When holes in V2O5 [Pnma] is calculated with r2SCAN + spin-orbit coupling, the maximum S²σ/τ at 300 K is 15 ×10¹⁰ W/(m K² s), the maximum S²σ/τ at 600 K is 20 ×10¹⁰ W/(m K² s) and the maximum S²σ/τ at 900 K is 22 ×10¹⁰ W/(m K² s). We ran HSE06 + spin-orbit coupling on hole transport in CuSSeY [#156] and found that its maximum S²σ/τ at 300 K is 8.0 ×10¹⁰ W/(m K² s), its maximum S²σ/τ at 600 K is 28 ×10¹⁰ W/(m K² s) and its maximum S²σ/τ at 900 K is 54 ×10¹⁰ W/(m K² s). When hole transport in S4SrY2 [#63] is calculated with r2SCAN + spin-orbit coupling, the maximum S²σ/τ at 600 K is 17 ×10¹⁰ W/(m K² s). We ran r2SCAN + spin-orbit coupling on free carriers (electrons) in SiSrZn [#194] (remark: The undoped crystal's own electrons and holes change the coefficient by 10 μV/K or more up to 10²¹ per cm³ at 300 K, up to 10²¹ at 600 K and up to 10²¹ at 900 K, and the second set's often at heavier doping and lower temperature too. Those values hang on the overlap, and on giving electrons and holes the same relaxation time. r2SCAN can close a real gap. HSE06 gives these bands no gap) and found that its maximum S²σ/τ at 300 K is 1.5 ×10¹⁰ W/(m K² s).